According to HSE06 ΔSCF on r2SCAN+rVV10 geometries, a Si atom (bonded to 3 C and Cl) of intact adsorbed SiMe3Cl on clean (10-10) surface of AlN (coverage 1.08 per nm²) (remark: not checked against measurements; at best metastable, as a reacted form is lower) has a ΔBE(Si 2p3/2) vs. Si bonded to 3 C and 1 Cl in Me3SiCl(g) of 0.00 eV.
According to DFT-r2SCAN, a Zn atom (bonded to 4 O; 2.97 Å from the defect) at interstitial H (charge -1; as H on metal; nearest metals Ga at 1.6 Å, Zn at 2.1 Å, Zn at 3.0 Å, In at 3.2 Å and Zn at 3.3 Å) in amorphous indium gallium zinc oxide with an atomic ratio of In:Ga:Zn = 1:1:2 (remark: not checked against measurements; a learned potential made the glass; usually not the lowest form at this charge; includes a lasting rearrangement of the glass; without the cell's charged background, about 0.2 eV higher per unit of positive charge; with the core hole its sign may differ) has an initial-state Zn 1s core-level shift (CLS) from the mean Zn binding energy in the defect-free film of -0.22 eV and an initial-state Zn 1s core-level shift (CLS) from the same atom's binding energy in the pristine structure of 0.18 eV.
According to HSE06 on r2SCAN geometries, an O atom (neighbours In at 2.15 Å (which has 5 O), In at 2.18 Å (5 O), In at 2.21 Å (6 O), In at 2.22 Å (5 O); 2.6 Å from the defect) at an O vacancy (charge +1; the missing O was bonded to 3 In and 1 Zn; nearest metals In at 2.0 Å, Zn at 2.1 Å, In at 2.3 Å, In at 2.3 Å and In at 3.7 Å) in amorphous indium gallium zinc oxide with an atomic ratio of In:Ga:Zn = 2:1:1 (remark: not checked against measurements; a learned potential made the glass; it may ionize in a larger cell; this form is never the stable one in HSE06) has an isotropic hyperfine interaction constant of the ¹⁷O nucleus of -91.0 MHz, a smallest-magnitude principal value of the ¹⁷O hyperfine tensor of -84.0 MHz, a principal ¹⁷O hyperfine coupling constant of intermediate magnitude of -85.0 MHz and a ¹⁷O hyperfine tensor eigenvalue of greatest magnitude of -103 MHz.
At the RPBE//rev-vdW-DF2 level, the reaction SiHCl2* → SiCl2* + H* on Rh(211) (remark: not checked against measurements) shows a ΔE_rxn (species adsorbed separately) of -0.75 eV.
At the HSE06 ΔSCF on r2SCAN+rVV10 geometries level, an O atom (in CH3O; bonded to C, and to Si of the surface) of reacted SiPh(OMe)3 (split into C8H11O2Si (on O) and CH3O (on Si)) on dried amorphous SiO2, with strained, exposed Si and 1.4 free OH per nm² (coverage 0.69 per nm²) (remark: its lab check passed, but had no case like this; one small patch, and a learned potential made the glass; the surface is metastable, as it has a lower form; other products may be lower) shows a BE(O 1s) relative to E_vac of the surface prior to adsorption (single-line experimental calibration) of 537.41 eV and a XPS chemical shift of O 1s from the substrate component of -0.75 eV.
According to DFT-r2SCAN, a molybdenum interstitial in GaN (net spin 0 μB at charge +4 and 1 μB at charge +3, in a metastable form at charge +3) (remark: a lower electronic state was found; such values missed their lab check) has a spectral width of the emission at T = 0 K (e⁻ capture, initial q = +4) of 0.40 eV.
At the optB88-vdW//rev-vdW-DF2 level, the elementary step SiF2I* → SiFI* + F* over the silicon-terminated (021) facet of C49-phase TiSi2 (axis convention a < c < b) (remark: the same calculation in rev-vdW-DF2 missed its lab check; a pose with a barely broken bond is lower) shows a forward barrier Ea,fwd, referenced to the adsorbed reactant of 0.74 eV.
According to ωB97X-D3(BJ), gaseous MoI⁺ (quintet, cation of: molybdenum monoiodide) has a Mo–I interatomic distance of 2.491 Å.
At the DFT-HSE06 level, an O vacancy with added 2 H near the interface of amorphous Al2O3 on amorphous InGaZnO4 (1.5 Å into the amorphous InGaZnO4 from interface 1) (remark: one site in one model; a nearby site is lower; a lower state of another sort isn't counted; a lower structure may be missing; the passivant doesn't stay bonded at the defect; includes a wider rearrangement of the stack; not checked against measurements) shows a reaction energy of passivation with H2 as the atomic reservoir, EF at midgap of amorphous InGaZnO4 (negative if exothermic) of -3.65 eV.
According to r2SCAN+rVV10, the reaction O-H* + HfCp2Cl2 → O-Hf(C5H5)2Cl* + HCl (HfCp2Cl2 = dichlorobis(cyclopentadienyl)hafnium) on non-crystalline Ta2O5 with 4.7 surface OH groups per square nanometer (1.27 nm² cell) (remark: this method missed its lab check on barriers; one patch of a glass that a learned potential made; the slab has a lower form) has an activation barrier relative to the adsorbed state of 0.69 eV and a saddle-point energy relative to the isolated reactants of -0.78 eV.
According to ωB97M-V/SMD//B3LYP-D4, the rupture of the Si–N linkage upon NH2O⁻ attack on SiF3–N(SiH3)2 (a molecular model of silicon nitride) in aqueous media (3 further explicit waters, etchant at 1 mol/L, associative path) (remark: this method missed its lab check) has a Gibbs free energy of the reactant complex relative to the separated reactants at 25 °C of 273.7 kJ/mol, a G_rel of the 1st intermediate (adduct, T = 25 °C, referenced to separated reactants) of -29.9 kJ/mol, a ΔG(TS2, Si–O formation + H transfer) vs. separated reactants at 25 °C of -17.0 kJ/mol, a free energy of intermediate 2 (an adduct) with respect to the isolated reactants at 25 °C of -73.7 kJ/mol, a free energy of the third transition state (Si-N bond breaking) with respect to the isolated reactants at 25 °C of -56.4 kJ/mol and a G(INT3, adduct) − G(separated reactants) at 25 °C of -91.1 kJ/mol.
At the B3LYP-D4/C-PCM with no outer waters level, [Ir(NH3)5(H2O)]⁴⁺ in aqueous solution (octahedral, doublet) shows a highest ν_harm of 3705 1/cm.
According to LAK ΔSCF on r2SCAN geometries, an In atom (with a share of the trapped electrons; neighbours O at 2.12, 2.15, 2.20 and 2.33 Å; nearest metal In at 2.95 Å; 5.94 Å from the defect) at interstitial H (charge -1; as a hydroxyl; nearest metals Zn at 2.2 Å, Zn at 2.4 Å, In at 2.6 Å, In at 2.6 Å and In at 2.7 Å) in amorphous In-Zn-O with In:Zn = 1:1 (remark: not checked against measurements; a learned potential made the glass; metals trap two of the electrons, and in HSE06 such forms are almost never as stable as charge +1; includes a lasting rearrangement of the glass; without the cell's charged background, about 0.2 eV higher per unit of positive charge) has an In 3d core-level shift (CLS) from the mean In binding energy in the pristine film of -0.08 eV.
At the r2SCAN-D4//PBE0-D3(BJ) level, the gas-phase reaction NiHF → Ni + HF (remark: not checked against measurements; a ground state's spin is unsure) shows an enthalpy of reaction at 298 K of 156.9 kJ/mol.
At the DFT (LDA) level, Fe-doped Pbcn HfO2 (6.25 cat.% Fe) with compensating O vacancies on 1.56% of O sites (stress-free, one quasi-random Hf30Fe2O63 cell) (remark: not checked against measurements) shows a relative energy (polar Pca2_1 phase = 0) of 117.5 meV per formula unit.
At the optB86b-vdW on r2SCAN geometries level, W migration by the vacancy mechanism in Ta2N (P-31m) (on Ta's site, paired with a vacancy of Ta) (remark: not checked against measurements; activation energies built on it missed their lab check) shows a barrier to migration parallel to the (001) plane of 3.65 eV, an Em (3D), upper bound of 4.14 eV and an energy of the highest solute–vacancy exchange transition state above the lowest-energy solute–vacancy pair of 3.65 eV.
According to B2GP-PLYP-D3(BJ)//ωB97X-D3(BJ), the gas-phase ion-pair formation e⁻ + LaCp2 → LaCp⁺ + Cp⁻ + e⁻ (remark: not checked against measurements) has a 0 K thermochemical threshold energy of 7.43 eV.
According to r2SCAN+rVV10, an interstitial Li at the 180° domain wall on (010) in polar orthorhombic (Pca21) Hf0.5Zr0.5O2 (with the tetragonal pattern reversed and the polar layers in register, which is locally Pbca, cations ordered in planes that alternate along c, charge +1, defect at (0, 0, 0.5) of the non-polar parent's cell, one defect per 53 Å² of wall, wall moving with oxygen crossing the cation plane) (remark: not checked against measurements) has an Eb of the pristine domain wall (same wall area) of 0.743 eV.
According to DFT-PBEsol, tetragonal (P42/nmc) HfO2 with Ba on 3.12% of the cation sites and Nb on 6.25% of the cation sites (stress-free, one quasi-random Hf29Nb2BaO64 cell) (remark: not checked against measurements; the tetragonal cell is distorted, and is tetragonal only on average) has a calculated band-gap energy (counting any defect levels) of 3.30 eV.
At the scalar-relativistic MP2 level, a free pair of neutral nickel and osmium atoms (lowest electronic state found, head-on collision, by centre-of-mass energy) (remark: not checked against measurements; lacks spin-orbit coupling, which matters here; far from CCSD(T), as second order isn't enough) shows a minimum approach distance at an energy of 10 eV of 1.464 Å.
According to r2SCAN-D4//ωB97X-D3(BJ), the gas-phase dissociation Te(iPr)F → Te(iPr) + F (remark: not checked against measurements; a structure keeps a stray imaginary mode) has a bond dissociation energy at 0 K of 3.57 eV.
According to ωB97X-D3(BJ), the gas-phase oxidative addition Ru(dmbd)(CO)2 + Si2H6 → Ru(SiH3)2(dmbd)(CO)2 (dmbd: 2,3-dimethylbutadiene) has a singlet TS entropy relative to isolated reactants (T = 298 K, p = 1 bar) of -185.7 J/(mol K) and a zero-point vibrational energy contribution to the enthalpy of activation from separated reactants along the singlet path of 7.0 kJ/mol.
At the PBE0-D3(BJ)//ωB97X-D3(BJ) level, the entrance-channel complex for Mo(CO)5(g) + SiH3OH(g) → MoH(OSiH3)(CO)5(g) (singlet; second reactant: a molecular model of a lone silanol, in its smallest model; surface modeled: silica) (remark: not checked against measurements) shows an enthalpy at 298 K with respect to the infinitely separated reactants of -76.5 kJ/mol.
According to binary-encounter-Bethe (BEB) theory on Hartree-Fock orbitals with an ωB97M-V threshold, gaseous In(CF3)2 (name: bis(trifluoromethyl)indium) (remark: not checked against measurements) has a maximum total electron-impact ionization cross section of 11.9 Å² and an energy of the electron-impact ionisation cross-section maximum of 118 eV.
At the scalar-relativistic ωB97M-V level, an isolated pair of neutral Kr and Ir atoms (lowest electronic state found, relative to the separate atoms) (remark: not checked against measurements) shows an E_int at R = 0.35 Å of 9437.7 eV, an E_int at R = 0.4 Å of 6491.8 eV, an E_int at R = 0.45 Å of 4577.9 eV, an E_int at R = 0.5 Å of 3256.9 eV, an E_int at R = 0.6 Å of 1716.0 eV and an E_int at R = 0.7 Å of 980.1 eV.
At the r2SCAN-D4/SMD//B3LYP-D4 level, the reaction in which peracetic acid oxidizes the Ge–Si bond of the SiGe model cluster Ge(OH)2F–SiH3 in water (3 further explicit waters, etchant at 1 mol/L, multistep oxidation) (remark: this method missed its lab check; a lower path may exist; ωB97M-V's barriers for Ge and SiGe are far above those from measured etch rates) shows a Gibbs energy of activation at 25 °C taken as the largest increase from the reactants or any preceding minimum of 64.9 kJ/mol and a log10 of the Eyring rate constant per bond (s⁻¹) at 25 °C and 1 M etchant of 1.4.
At the transition-state theory on r2SCAN+rVV10 level, the reaction [C4H9S]* + Hf(NEtMe)4 → NEtMe* + [C4H9S]Hf(NEtMe)3 (Hf(NEtMe)4 = tetrakis(ethylmethylamido)hafnium) at a full inhibitor layer of butanethiol (bound by BuSH → C4H9S* + ½ H2; 5.7 per nm²), less one molecule per cell, on clean (0001) surface of ruthenium (1.57 nm² cell, gas at 10 Pa) (remark: not checked against measurements; from a constrained structure, not a true saddle; with estimated vibrations) shows a log₁₀ of the Arrhenius prefactor for the surface reaction starting from the adsorbed state, in s⁻¹, at 250 °C of 9.7 and a log10 of the first-order rate constant for reaction of the adsorbed species, in s⁻¹, at 250 °C of -45.1.
At the r2SCAN+rVV10 level, polar orthorhombic (Pca21) Hf0.5Zr0.5O2 with Sc on 6.25% of the cation sites and compensating vacancies on 1.56% of the O sites ((001) film at +2% biaxial strain, one quasi-random Hf15Zr15Sc2O63 cell) shows an effective number of nearest neighbors of Sc of 6.0, an average bond distance of Sc to its bonded neighbors of 2.147 Å, an effective number of nearest neighbors of Hf of 6.6, an average bond distance of Hf to its bonded neighbors of 2.141 Å, an effective number of nearest neighbors of Zr of 6.5 and an average bond distance of Zr to its bonded neighbors of 2.153 Å.
According to binary-encounter-Bethe (BEB) theory on Hartree-Fock orbitals with an ωB97M-V threshold, gaseous ReO2Cl (name: chlorodioxorhenium) (remark: not checked against measurements; Hartree-Fock's electronic state may differ from DFT's) has a total electron-impact ionization cross section Q_ion(12 eV) of 0.206 Å², a total electron-impact ionization cross section Q_ion(15 eV) of 0.646 Å², a total electron-impact ionization cross section Q_ion(20 eV) of 2.48 Å², a total electron-impact ionization cross section Q_ion(30 eV) of 5.47 Å², a total electron-impact ionization cross section Q_ion(50 eV) of 8.21 Å² and a total electron-impact ionization cross section Q_ion(70 eV) of 9.05 Å².
According to transition-state theory on r2SCAN+rVV10, the reaction N-H* + AlCl3 → N-AlCl2* + HCl on a-Si3N4 with 4.3 NH2/nm² and 4.3 NH/nm² (1.16 nm² cell, gas at 10 Pa) (remark: not checked against measurements; its edge-sharing tetrahedra may be unusually reactive; one patch of a glass that a learned potential made; the adsorbed by-product has given its proton to another atom; the slab has a lower form) has an Arrhenius-form activation energy for release of the gaseous product from the surface at 250 °C of 0.82 eV, a log10 of the product desorption prefactor in s⁻¹ (250 °C) of 16.5 and a log10 k_des (k_des in s⁻¹) for the gaseous product at 250 °C of 8.6.
At the r2SCAN+rVV10 level, tetragonal P42/nmc Hf0.5Zr0.5O2 co-doped with Ga on 6.25% of cation sites and F on 3.12% of anion sites (stress-free, one quasi-random Hf15Zr15Ga2O62F2 cell) (remark: this method missed its lab check) shows a relative energy (polar Pca2_1 phase = 0) of 29.2 meV per formula unit.
At the optB86b-vdW on r2SCAN geometries level, vacancy-mediated migration of silver in cubic AlNi (Pm-3m) (on Ni's site, paired with a vacancy of Ni) (remark: not checked against measurements) shows a vacancy–solute binding energy, positive for attraction of 0.07 eV.